DFT results

CsK<sub>2</sub>AlF<sub>6</sub> in P2<sub>1</sub>/c was studied in r²SCAN, where its distance to the next valence band equals 0.00 eV.

Li<sub>4</sub>Y<sub>3</sub>BiS<sub>8</sub> in R-3m was studied in r²SCAN, where its distance to the next valence band equals 0.68 eV.

Mg2InPaO6 in R3 was studied in r²SCAN, where its distance to the next valence band equals 0.34 eV.

Cs<sub>2</sub>NaDyCl<sub>6</sub> in Fm-3m was studied in r2SCAN+rVV10, where its distance to the next valence band equals 0.00 eV.

Within r2SCAN+rVV10, Au<sub>3</sub>TaTe<sub>4</sub> in P-43m is found to have a distance to the next valence band of 0.00 eV.

C<sub>32</sub>H<sub>20</sub>N<sub>4</sub> in P-1 was studied in r2SCAN+rVV10, where its distance to the next valence band equals 0.64 eV.

AcAuSbH in P3m1 was studied in r²SCAN, where its distance to the next valence band equals 0.00 eV.

Within r²SCAN, Ca3Sm2UP6 in C2/m, #12 is found to have a distance to the next valence band of 0.19 eV.